DFT results

Q: What does r2SCAN+rVV10 give for potassium protactinium neptunium sulfide (K₄PaNp₃S₈) [#166]?
A: The electron occupation of the 3p subshell per potassium atom is 6.0, the DOS-weighted average of E − E_F over occupied K 3p states is -15.22 eV, the electron occupation of the 6d subshell per protactinium atom is 2.4, the electron occupation of the 5f subshell per protactinium atom is 1.8, the DOS-weighted average of E − E_F over occupied Pa 5f states is -1.40 eV and the electron occupation of the 6d subshell per neptunium atom is 2.0.

Q: What does r2SCAN+rVV10 give for LaSnBi intermetallic [#63]?
A: The electron occupation of the 5d subshell per lanthanum atom is 2.2, the DOS-weighted average of E − E_F over occupied La 5d states is -2.05 eV, the electron occupation of the 4f subshell per lanthanum atom is 0.1, the DOS-weighted average of E − E_F over occupied La 4f states is -1.34 eV, the electron occupation of the 5s subshell per tin atom is 1.4 and the DOS-weighted average of E − E_F over occupied Sn 5s states is -7.12 eV.

Q: What does r²SCAN give for LaCrAl₁₁ intermetallic [#12]?
A: The electron occupation of the 5d subshell per lanthanum atom is 2.4, the DOS-weighted average of E − E_F over occupied La 5d states is -2.67 eV, the electron occupation of the 4f subshell per lanthanum atom is 0.2, the DOS-weighted average of E − E_F over occupied La 4f states is -1.33 eV, the electron occupation of the 3d subshell per chromium atom is 5.4 and the DOS-weighted average of E − E_F over occupied Cr 3d states is -1.99 eV.

Task: estimate the r2SCAN+U+rVV10 result for Na2CuMnI6 [R3].
Answer: electron occupation of the 3d subshell per copper atom 9.7, DOS-weighted average of E − E_F over occupied Cu 3d states -1.48 eV, electron occupation of the 3d subshell per manganese atom 5.3, DOS-weighted average of E − E_F over occupied Mn 3d states -4.02 eV, electron occupation of the 5p subshell per iodine atom 5.5 and DOS-weighted average of E − E_F over occupied I 5p states -1.74 eV

Q: What does r2SCAN+rVV10 give for K2AgSbS4 [Pnn2]?
A: The electron occupation of the 3p subshell per potassium atom is 6.0, the barycentre of the filled part of the K 3p band referenced to the valence band edge E_v is -13.51 eV, the electron occupation of the 4d subshell per silver atom is 9.8, the barycentre of the filled part of the Ag 4d band referenced to the valence band edge E_v is -3.20 eV, the electron occupation of the 5s subshell per antimony atom is 1.4 and the barycentre of the filled part of the Sb 5s band referenced to the valence band edge E_v is -11.09 eV.

Q: What does r²SCAN give for LiGdP₂S₆ [#2]?
A: The electron occupation of the 5d subshell per gadolinium atom is 1.7, the electron occupation of the 4f subshell per gadolinium atom is 7.1, the barycentre of the filled part of the Gd 4f band referenced to the valence band edge E_v is -4.56 eV, the electron occupation of the 3p subshell per phosphorus atom is 2.9, the electron occupation of the 3p subshell per sulfur atom is 4.6 and the barycentre of the filled part of the S 3p band referenced to the valence band edge E_v is -2.34 eV.

Task: estimate the r2SCAN+rVV10 result for C18H18N4O6 [P1].
Answer: electron occupation of the 2p subshell per carbon atom 2.7, barycentre of the filled part of the C 2p band referenced to the valence band edge E_v -5.05 eV, electron occupation of the 1s subshell per hydrogen atom 0.7, barycentre of the filled part of the H 1s band referenced to the valence band edge E_v -5.93 eV, electron occupation of the 2p subshell per oxygen atom 4.5 and barycentre of the filled part of the O 2p band referenced to the valence band edge E_v -3.89 eV

Q: What does r²SCAN give for Pa2NiC2 [I4/mmm]?
A: The electron occupation of the 6d subshell per protactinium atom is 2.8, the electron occupation of the 5f subshell per protactinium atom is 1.5, the DOS-weighted average of E − E_F over occupied Pa 5f states is -1.75 eV, the electron occupation of the 3d subshell per nickel atom is 8.7, the DOS-weighted average of E − E_F over occupied Ni 3d states is -2.36 eV and the electron occupation of the 2p subshell per carbon atom is 3.0.

Q: What does r²SCAN give for strontium lanthanum copper oxide (Sr₂LaCu₄O₈) [#65]?
A: The electron occupation of the 2p subshell per oxygen atom is 5.1 and the DOS-weighted average of E − E_F over occupied O 2p states is -3.27 eV.

Task: estimate the r2SCAN+rVV10 result for C₁₀H₉N₃O₂ [#2].
Answer: electron occupation of the 2p subshell per nitrogen atom 2.7 and barycentre of the filled part of the N 2p band referenced to the valence band edge E_v -5.45 eV

Q: What does r²SCAN give for manganese gold zinc nitride (Mn₄AuZnN₂) [#38]?
A: The electron occupation of the 2p subshell per nitrogen atom is 4.4 and the DOS-weighted average of E − E_F over occupied N 2p states is -5.40 eV.

Task: estimate the r2SCAN+rVV10 result for C4H6BF4LiO2 [P212121].
Answer: electron occupation of the 1s subshell per hydrogen atom 0.7, barycentre of the filled part of the H 1s band referenced to the valence band edge E_v -4.09 eV, electron occupation of the 2p subshell per boron atom 0.8, barycentre of the filled part of the B 2p band referenced to the valence band edge E_v -6.22 eV, electron occupation of the 2p subshell per carbon atom 2.7 and barycentre of the filled part of the C 2p band referenced to the valence band edge E_v -3.77 eV

Task: estimate the r2SCAN+U result for lanthanum chromium tantalum oxide (LaCrTaO₆) [#163].
Answer: electron occupation of the 5d subshell per tantalum atom 2.3, barycentre of the filled part of the Ta 5d band referenced to the valence band edge E_v -4.27 eV, electron occupation of the 2p subshell per oxygen atom 4.8 and barycentre of the filled part of the O 2p band referenced to the valence band edge E_v -2.84 eV

Q: What does r2SCAN+U give for CdVF6 [P-1]?
A: The electron occupation of the 4d subshell per cadmium atom is 9.9, the barycentre of the filled part of the Cd 4d band referenced to the valence band edge E_v is -6.68 eV, the electron occupation of the 3d subshell per vanadium atom is 2.7, the barycentre of the filled part of the V 3d band referenced to the valence band edge E_v is -4.09 eV, the electron occupation of the 2p subshell per fluorine atom is 5.6 and the barycentre of the filled part of the F 2p band referenced to the valence band edge E_v is -4.08 eV.

Task: estimate the r²SCAN result for lithium calcium arsenide (LiCaAs) [#62].
Answer: electron occupation of the 4s subshell per arsenic atom 1.7, barycentre of the filled part of the As 4s band referenced to the valence band edge E_v -9.87 eV, electron occupation of the 4p subshell per arsenic atom 5.0 and barycentre of the filled part of the As 4p band referenced to the valence band edge E_v -1.78 eV

Task: estimate the r²SCAN result for LiBa₅GaN₃F₅ [#62].
Answer: electron occupation of the 5p subshell per barium atom 5.9, barycentre of the filled part of the Ba 5p band referenced to the valence band edge E_v -12.55 eV, electron occupation of the 4s subshell per gallium atom 0.9, barycentre of the filled part of the Ga 4s band referenced to the valence band edge E_v -7.35 eV, electron occupation of the 4p subshell per gallium atom 1.3 and barycentre of the filled part of the Ga 4p band referenced to the valence band edge E_v -2.57 eV

Q: What does r2SCAN+rVV10 give for zirconium tungsten oxide (ZrW₂O₈) [#164]?
A: The electron occupation of the 4d subshell per zirconium atom is 1.6, the barycentre of the filled part of the Zr 4d band referenced to the valence band edge E_v is -3.25 eV, the electron occupation of the 5d subshell per tungsten atom is 3.1, the barycentre of the filled part of the W 5d band referenced to the valence band edge E_v is -3.47 eV, the electron occupation of the 2p subshell per oxygen atom is 4.8 and the barycentre of the filled part of the O 2p band referenced to the valence band edge E_v is -1.94 eV.

Q: What does r²SCAN give for Gd(CN2)Cl [P21/m]?
A: The electron occupation of the 2p subshell per nitrogen atom is 3.9, the barycentre of the filled part of the N 2p band referenced to the valence band edge E_v is -3.14 eV, the electron occupation of the 3p subshell per chlorine atom is 5.4 and the barycentre of the filled part of the Cl 3p band referenced to the valence band edge E_v is -2.47 eV.

Q: What does r2SCAN+rVV10 give for C₁₅H₈Cl₂Fe₂O₇ [#2]?
A: The electron occupation of the 3d subshell per iron atom is 6.8, the barycentre of the filled part of the Fe 3d band referenced to the valence band edge E_v is -1.69 eV, the electron occupation of the 1s subshell per hydrogen atom is 0.7, the barycentre of the filled part of the H 1s band referenced to the valence band edge E_v is -5.78 eV, the electron occupation of the 2p subshell per carbon atom is 2.5 and the barycentre of the filled part of the C 2p band referenced to the valence band edge E_v is -5.16 eV.

Task: estimate the r²SCAN result for titanium palladium nitride (Ti₃PdN) [#74].
Answer: electron occupation of the 3d subshell per titanium atom 2.7, DOS-weighted average of E − E_F over occupied Ti 3d states -2.20 eV, electron occupation of the 4d subshell per palladium atom 9.1, DOS-weighted average of E − E_F over occupied Pd 4d states -3.88 eV, electron occupation of the 2p subshell per nitrogen atom 4.2 and DOS-weighted average of E − E_F over occupied N 2p states -5.51 eV

Task: estimate the r2SCAN+rVV10 result for NaAg2TcF8 [P2/m].
Answer: electron occupation of the 4d subshell per silver atom 9.6, barycentre of the filled part of the Ag 4d band referenced to the valence band edge E_v -1.94 eV, electron occupation of the 4d subshell per technetium atom 4.5, barycentre of the filled part of the Tc 4d band referenced to the valence band edge E_v -3.79 eV, electron occupation of the 2p subshell per fluorine atom 5.6 and barycentre of the filled part of the F 2p band referenced to the valence band edge E_v -4.44 eV

Q: What does r2SCAN+rVV10 give for LaAuTeS [#57]?
A: The electron occupation of the 5d subshell per lanthanum atom is 1.8, the electron occupation of the 4f subshell per lanthanum atom is 0.2, the barycentre of the filled part of the La 4f band referenced to the valence band edge E_v is -1.81 eV, the electron occupation of the 5d subshell per gold atom is 9.7, the barycentre of the filled part of the Au 5d band referenced to the valence band edge E_v is -4.09 eV and the electron occupation of the 5s subshell per tellurium atom is 1.7.

Q: What does r²SCAN give for Sc₄SnAsTe₂ [#10]?
A: The electron occupation of the 3d subshell per scandium atom is 1.8, the DOS-weighted average of E − E_F over occupied Sc 3d states is -2.64 eV, the electron occupation of the 5s subshell per tin atom is 1.4, the DOS-weighted average of E − E_F over occupied Sn 5s states is -7.74 eV, the electron occupation of the 5p subshell per tin atom is 3.4 and the DOS-weighted average of E − E_F over occupied Sn 5p states is -2.07 eV.

Q: What does r²SCAN give for barium strontium fluoride (BaSr₂F₈) [#71]?
A: The electron occupation of the 5p subshell per barium atom is 5.9, the DOS-weighted average of E − E_F over occupied Ba 5p states is -8.69 eV, the electron occupation of the 2p subshell per fluorine atom is 5.6 and the DOS-weighted average of E − E_F over occupied F 2p states is -1.64 eV.

Task: estimate the r2SCAN+rVV10 result for C₁₄H₁₁NO₂S [#2].
Answer: electron occupation of the 2p subshell per carbon atom 2.9, barycentre of the filled part of the C 2p band referenced to the valence band edge E_v -4.43 eV, electron occupation of the 1s subshell per hydrogen atom 0.7, barycentre of the filled part of the H 1s band referenced to the valence band edge E_v -5.50 eV, electron occupation of the 2p subshell per oxygen atom 4.8 and barycentre of the filled part of the O 2p band referenced to the valence band edge E_v -3.55 eV

Task: estimate the r²SCAN result for SrLaY₂Ru intermetallic [#123].
Answer: electron occupation of the 4d subshell per ruthenium atom 7.5 and DOS-weighted average of E − E_F over occupied Ru 4d states -2.23 eV

Q: What does r²SCAN give for Y2Cu7Al3 [P2/m]?
A: The electron occupation of the 4d subshell per yttrium atom is 2.3, the DOS-weighted average of E − E_F over occupied Y 4d states is -2.36 eV, the electron occupation of the 3d subshell per copper atom is 9.7, the DOS-weighted average of E − E_F over occupied Cu 3d states is -3.35 eV, the electron occupation of the 3p subshell per aluminum atom is 2.7 and the DOS-weighted average of E − E_F over occupied Al 3p states is -3.20 eV.

Task: estimate the r²SCAN result for ZnInGa₆ intermetallic [#123].
Answer: electron occupation of the 3d subshell per zinc atom 10, DOS-weighted average of E − E_F over occupied Zn 3d states -7.79 eV, electron occupation of the 5s subshell per indium atom 1.1, DOS-weighted average of E − E_F over occupied In 5s states -4.75 eV, electron occupation of the 5p subshell per indium atom 1.7 and DOS-weighted average of E − E_F over occupied In 5p states -4.70 eV

Task: estimate the r²SCAN result for BiAlGeO₅ [#55].
Answer: electron occupation of the 4s subshell per germanium atom 0.6, barycentre of the filled part of the Ge 4s band referenced to the valence band edge E_v -8.61 eV, electron occupation of the 4p subshell per germanium atom 1.0, barycentre of the filled part of the Ge 4p band referenced to the valence band edge E_v -5.47 eV, electron occupation of the 2p subshell per oxygen atom 5.1 and barycentre of the filled part of the O 2p band referenced to the valence band edge E_v -3.60 eV

Q: What does r²SCAN give for yttrium platinum copper germanide (YPtCuGe₂) [#119]?
A: The electron occupation of the 4s subshell per germanium atom is 1.4, the DOS-weighted average of E − E_F over occupied Ge 4s states is -9.58 eV, the electron occupation of the 4p subshell per germanium atom is 3.1 and the DOS-weighted average of E − E_F over occupied Ge 4p states is -3.87 eV.

Task: estimate the r²SCAN result for palladium platinum aluminum silicide (Pd₃PtAl₃Si) [#146].
Answer: electron occupation of the 3p subshell per silicon atom 2.8 and DOS-weighted average of E − E_F over occupied Si 3p states -5.01 eV

Task: estimate the r²SCAN result for NiAuS2 [P63/mmc].
Answer: electron occupation of the 3d subshell per nickel atom 8.5, DOS-weighted average of E − E_F over occupied Ni 3d states -2.82 eV, electron occupation of the 5d subshell per gold atom 9.5, DOS-weighted average of E − E_F over occupied Au 5d states -3.57 eV, electron occupation of the 3p subshell per sulfur atom 4.6 and DOS-weighted average of E − E_F over occupied S 3p states -4.11 eV